DFT results

Formula	System	Functional	Result
gaseous ZrCp(NH2)	name: amido(cyclopentadienyl)zirconium	ωB97M-V//ωB97X-D3(BJ)	Zr 4d AO contribution to the ionized MO (vertical ionization) 49 %; Zr 5s AO contribution to the ionized MO (vertical ionization) 45 %; hole-orbital RMS radius (vertical ionisation) 1.9 Å
gaseous ZrMeF2	name: difluoro(methyl)zirconium	ωB97M-V//ωB97X-D3(BJ)	Zr 4d AO contribution to the ionized MO (vertical ionization) 62 %; Zr 5s AO contribution to the ionized MO (vertical ionization) 30 %; ionized-orbital character not attributable to occupied free-atom shells (vertical ionization) 5 %; hole-orbital RMS radius (vertical ionisation) 1.6 Å